DFT results

| compound | space group | system | method | result | expt. |
|---|---|---|---|---|---|
| spinel nickel germanate | - | - | r2SCAN meta-GGA | ν_VRH 0.315; longitudinal acoustic velocity (polycrystalline average) 7.366 km s⁻¹; vt (polycrystal) 3.829 km s⁻¹; Debye temperature from elastic constants 593.6 K | longitudinal speed of sound = 7.14 km/s (spinel, polycrystal), transverse speed of sound = 3.93 km/s (spinel, polycrystal) |
| tin selenide (SnSe) | P-6m2 | - | PET-OMat-S (machine-learned potential) | stiffness matrix element C44 18.14 GPa; ν_VRH 0.374; longitudinal acoustic velocity (polycrystalline average) 3.145 km s⁻¹; vt (polycrystal) 1.409 km s⁻¹; Debye temperature from elastic constants 155.6 K | SnSe (Pnma): longitudinal speed of sound = 2730 m/s (ultrasonic pulse echo), transverse speed of sound = 1250 m/s (ultrasonic pulse echo), Debye temperature = 142 K (300 K, from elastic constants, from measured mean sound velocity, ultrasonic pulse-echo); SnSe (α, Pnma): Poisson's ratio = 0.22 |
| KHgCl₃ | Pm-3m | - | DFT-LDA | ν_VRH 0.378; longitudinal acoustic velocity (polycrystalline average) 3.570 km s⁻¹; vt (polycrystal) 1.582 km s⁻¹; Debye temperature from elastic constants 176.1 K | - |
| HfTa₂VO₈ | C222 | pressurized to 12 GPa | r2SCAN meta-GGA | theoretical VBM–CBM gap 0.0 eV | - |